DFT results

Q: What does rev-vdW-DF2 give for the net reaction RhH(PF$_{3}$)$_{4}$ + 1/3 CH$_{3}$CH$_{2}$I → Rh + 4 PF$_{3}$ + 1/6 I2 + 2/3 CH$_{4}$ (solid Rh, all other species gaseous) (remark: this method missed its lab check, putting depositions too far uphill)?
A: The electronic reaction energy ΔE$_{r}$ is 1.48 eV, the Gibbs free energy of reaction at 200 °C and 1 bar partial pressure of each gas is -1.28 eV, the Gibbs free energy of reaction at 300 °C and 1 bar partial pressure of each gas is -1.81 eV and the Gibbs free energy of reaction at 400 °C and 1 bar partial pressure of each gas is -2.32 eV.

Task: estimate the transition-state theory on rev-vdW-DF2//r2SCAN+rVV10 result for (tert-butylimido)tris(dimethylamido)tantalum adsorbed on a-Si$_{3}$N$_{4}$ with 4.3 NH$_{2}$/nm² and 4.3 NH/nm² (1.16 nm² surface unit cell) (remark: not checked against measurements; crowded by its periodic images; one patch of a glass that a learned potential made; the slab has a lower form).
Answer: activation energy of non-dissociative desorption at 250 °C (Arrhenius) 0.88 eV, log10 of the rate constant for non-dissociative desorption in s⁻¹ at 150 °C 8.9, log10 of the rate constant for non-dissociative desorption in s⁻¹ at 250 °C 10.9, log10 of the rate constant for non-dissociative desorption in s⁻¹ at 350 °C 12.2 and log10 of the rate constant for non-dissociative desorption in s⁻¹ at 450 °C 13.2

Task: estimate the binary-encounter-Bethe (BEB) theory on Hartree-Fock orbitals with an ωB97M-V threshold result for gaseous SF3Cl (name: chlorotrifluorosulfur) (remark: not checked against measurements).
Answer: incident electron energy at maximum ionization cross section 102 eV

Task: estimate the optB88-vdW//rev-vdW-DF2 result for SiH2Cl2 adsorbed on Si-terminated C49-TiSi2(021) (axes a < c < b) (remark: the same calculation in rev-vdW-DF2 missed its lab check; some starts fell apart, so it may be short-lived).
Answer: binding energy to the surface (negative if bound) -0.41 eV and formation energy relative to HCl(g), SiH$_{4}$(g) and H$_{2}$(g) -2.06 eV

Q: What does LAK on r2SCAN geometries give for an In atom (neighbours O at 2.07, 2.13, 2.15, 2.23 and 2.24 Å; nearest metal Zn at 3.03 Å; 2.29 Å from the defect) at an O vacancy (charge +1; the missing O was bonded to 3 In; nearest metals In at 1.8 Å, In at 2.3 Å, In at 3.4 Å, In at 3.6 Å and In at 3.7 Å) in indium zinc oxide (amorphous, 2 In per 1 Zn) (remark: a learned potential made the glass; it may ionize in a larger cell; this form is never the stable one in HSE06)?
A: The s-orbital spin population in the atom's PAW sphere is 0.022 electrons, the p-electron spin moment of the atom within its PAW sphere is 0.026 electrons and the spin-up minus spin-down d occupation in the atom's PAW sphere is 0.011 electrons.

Q: What does rev-vdW-DF2//r2SCAN+rVV10 give for Mo(C6H6)2 adsorbed on a full inhibitor layer of acetic acid (bound by AcOH + OH* → C2H3O2* + H2O; 3.4 per nm²) on amorphous SiO2 with 4.1 OH per nm² (1.45 nm² cell) (remark: not checked against measurements; a structure isn't fully relaxed; one patch of a glass that a learned potential made; the slab has a lower form)?
A: The non-dissociative adsorption energy (negative if bound) is -0.63 eV.

Q: What does HSE06-D3(BJ) on r2SCAN+rVV10 geometries give for one Ne atom on free-standing monolayer h-BN with a six-atom hole (one ring) whose 6 rim atoms each carry one H (remark: r2SCAN+rVV10 missed its lab check on the few such cases measured; partly strain, at r2SCAN+rVV10's lattice constant)?
A: The relative energy of the membrane-crossing TS (free gas + sheet = 0) is 0.84 eV and the penetration barrier relative to the physisorption minimum is 0.87 eV.

Task: estimate the PBE0-D3(BJ)//ωB97X-D3(BJ) result for gas-phase ligand exchange between HfCl$_{4}$ and BH$_{3}$ to form HfHCl$_{3}$ and BH$_{2}$Cl (remark: not checked against measurements).
Answer: ΔH$_{r}$(T = 298 K) 96.7 kJ mol⁻¹

Task: estimate the scalar-relativistic r2SCAN result for a pair of neutral Fe and Cd atoms in vacuum (lowest-energy electronic state found).
Answer: HOMO energy at 2.2 Å -3.88 eV, HOMO energy at 2.4 Å -3.61 eV and HOMO energy at 2.6 Å -3.46 eV

Q: What does HSE06 hybrid DFT give for V_O defect in the interface region of a-Al$_{2}$O$_{3}$ on a-In$_{3}$GaZn$_{2}$O$_{8}$ (distance to interface 1 = 3.3 Å, in a-Al$_{2}$O$_{3}$, Al coordination number 4) (remark: one site in one model; one charge is only metastable; not converged with the cell's size; a lower structure may be missing; this method missed its lab check)?
A: The defect level (+2/0) above E$_{V}$ of a-In$_{3}$GaZn$_{2}$O$_{8}$ is 3.80 eV, the E$_{c}$ − E(+2/0), amorphous In$_{3}$GaZn$_{2}$O$_{8}$ is -1.54 eV, the defect level (+2/0) above E$_{V}$ of a-Al$_{2}$O$_{3}$ is 3.80 eV and the E$_{c}$ − E(+2/0), amorphous Al$_{2}$O$_{3}$ is 1.64 eV.

Task: estimate the harmonic transition-state theory on optB88-vdW//rev-vdW-DF2 result for CH$_{3}$NH$_{2}$(a) → CH$_{3}$(a) + NH$_{2}$(a) at the Si-terminated MoSi$_{2}$(112) surface, tetragonal polymorph (remark: the same calculation in rev-vdW-DF2 missed its lab check on barriers).
Answer: log10 of the forward rate coefficient in s⁻¹ at 200 °C -3.1, log10 of the forward rate coefficient in s⁻¹ at 300 °C -0.3, log10 of the forward rate coefficient in s⁻¹ at 400 °C 1.7, log10 of the reverse reaction rate per site in s⁻¹ at unit coverages and 300 °C -13.0 and base-10 logarithm of the reactive sticking coefficient at 300 °C -6.7

Q: What does transition-state theory on RPBE with PBEsol's prefactor give for a single Ru adatom on one layer of pseudomorphic Ti on Ta(110) (remark: not checked against measurements; the added element's arrangement is assumed)?
A: The surface-diffusion hop rate per path, lowest-barrier direction, 25 °C is 8.6e+06 s⁻¹, the surface-diffusion hop rate per path, lowest-barrier direction, 100 °C is 9.6e+07 s⁻¹, the surface-diffusion hop rate per path, lowest-barrier direction, 250 °C is 1.5e+09 s⁻¹ and the surface-diffusion hop rate per path, lowest-barrier direction, 400 °C is 7e+09 s⁻¹.

Q: What does RPBE give for P on Ti's site in rock-salt TiN in Fm-3m (remark: not checked against measurements)?
A: The relaxation volume ΔV$_{rel}$ is -1.7 Å3, the formation energy sensitivity to equibiaxial tensile strain in the (001) plane, ∂E$_{form}$/∂ε is 42 meV/% and the formation energy change per unit tensile strain under [100] uniaxial stress is 17 meV/%.

Q: What does one-shot HSE06 on r2SCAN+rVV10 orbitals and geometries give for a free-standing (001) film of 6 cation layers cut from polar orthorhombic (Pca21) ZrO2 (polar axis c, with 1 × (O replaced by 2 F) on each face per 27 Å² cell, faces named by its polarization as cut) (remark: not checked against measurements)?
A: The parent-crystal ΔE vs. bulk monoclinic (P21/c) is 62.4 meV per cation.

Task: estimate the ωB97M-V//r2SCAN+rVV10 with a CCSD(T) cluster correction result for the etch step (*Si)SiF3 + HF(g) → *SiH + SiF4(g) (HF breaking the last Si-Si back bond; once the site has reacted with 2 HF) on Si(100)-(2×1):H with one H on each dimer atom (surface unit cell of 1.18 nm²) (remark: r2SCAN+rVV10 missed its lab check on barriers).
Answer: E$_{a}$ from the adsorbed state 1.81 eV, TS energy relative to separated reactants 1.58 eV, reverse reaction barrier with the products still adsorbed 3.39 eV and overall activation barrier including product desorption (maximum energy increase from any state to a subsequent one) 1.81 eV

Q: What does RPBE ΔSCF on r2SCAN+rVV10 geometries give for a surface Ni atom (bonded to 6 Al and 3 Ni, and to N of the adsorbate; 0.1 Å below the adsorbate-free surface's top heavy atom; one of 2 alike) beside intact adsorbed NO on bare NiAl(110) (coverage 1.08 per nm²) (remark: its lab check passed, but had no case like this)?
A: The Ni 2p3/2 core-level binding energy (CLBE, Fermi-level reference, aligned to one measured peak) is 852.72 eV and the Ni 2p3/2 binding energy shift relative to the substrate peak is -0.15 eV.

Task: estimate the rev-vdW-DF2 result for cyclo-CH$_{2}$CH$_{2}$CH$_{2}$CHCH adsorbed on Ni(111) (remark: this method missed its lab check on binding energies).
Answer: free energy of adsorption with harmonic vibrational contributions at 200 °C and 10 Pa 0.15 eV, free energy of adsorption with harmonic vibrational contributions at 300 °C and 10 Pa 0.41 eV and free energy of adsorption with harmonic vibrational contributions at 400 °C and 10 Pa 0.68 eV

Q: What does r2SCAN+rVV10 give for the removal of one surface atom as SiH4(g) on initially bare NiSi(010), in the setting Pnma, whose b is the shortest axis, after adsorbing 10.6 H per nm² (1.13 nm² cell) (remark: not checked against measurements; a rebuilt layer, which a real surface needn't reach; an upper bound; the starting surface has a lower form)?
A: The removal energy of the most easily removed site found, with surface species providing any ligands is 3.59 eV.

Task: estimate the rev-vdW-DF2//r2SCAN+rVV10 result for the reaction CH3* + H* → CH4(g) (recombinative desorption) at two neighbouring top atoms (In-CH3 and Ga-H) on GaN(0001) surface with spectator H adatoms away from the reaction site (H on 3 of every 4 surface atoms, 1.05 nm² slab cell) (remark: r2SCAN+rVV10 missed its lab check on barriers).
Answer: forward reaction barrier, E$_{a}$,fwd 2.39 eV and reverse activation barrier measured from the adsorbed final state 1.68 eV

Task: estimate the PBE0-D3(BJ)//ωB97X-D3(BJ) result for the gas-phase dissociation Te(NHMe)2 → Te(NHMe) + NHMe (remark: not checked against measurements).
Answer: bond dissociation energy (BDE) at 0 K 1.94 eV

Task: estimate the r2SCAN molecular dynamics result for the recoil ejection of Cl from the surface of initially bare W(110), then modified (added Cl: 1.2 per nm²) (kick along the outward normal to the Cl atom, which has 3 Cl-W bonds to the surface and is outermost, 0.85 nm² cell at 0 K, one trajectory after a recoil of 4.43 eV).
Answer: atomic-sphere magnetic moment of the Cl at t = 10.55 fs 0.00 μ_B, atomic-sphere magnetic moment of the Cl at t = 23.26 fs 0.00 μ_B, atomic-sphere magnetic moment of the Cl at t = 38.57 fs 0.00 μ_B, atomic-sphere magnetic moment of the Cl at t = 54.12 fs 0.00 μ_B, atomic-sphere magnetic moment of the Cl at t = 77.09 fs 0.00 μ_B and atomic-sphere magnetic moment of the Cl at t = 103.72 fs 0.37 μ_B

Task: estimate the r2SCAN+rVV10//rev-vdW-DF2 result for Cu(cod) adsorbed on Cu(111) (cod: 1,5-cyclooctadiene) (remark: the same calculation in rev-vdW-DF2 missed its lab check).
Answer: E$_{form}$ (ref. Cu(s), CH$_{4}$(g), H$_{2}$(g)) 8.24 eV

Q: What does HSE06 hybrid DFT give for Pt on Al's site in wurtzite AlN in P63mc (in its lowest form at each charge) (remark: not checked against measurements)?
A: The lowest principal value of the force dipole tensor at defect charge q = 0 (positive when it dilates the crystal) is 9.3 eV, the intermediate eigenvalue of the elastic dipole tensor in charge state 0 (positive for lattice expansion) is 9.3 eV and the elastic dipole tensor, max. principal value (q = 0, > 0 for expansion) is 11.5 eV.

Task: estimate the rev-vdW-DF2 result for the decomposition of surface-bound Mo((CH$_{3}$)$_{3}$CN)(N(CH$_{3}$)$_{2}$) to adsorbed Mo(N(CH$_{3}$)$_{2}$) and (CH$_{3}$)$_{3}$CN fragments on the molybdenum (111) surface (remark: this method puts whole depositions too far uphill).
Answer: Δ$_{r}$E for separately adsorbed species 0.45 eV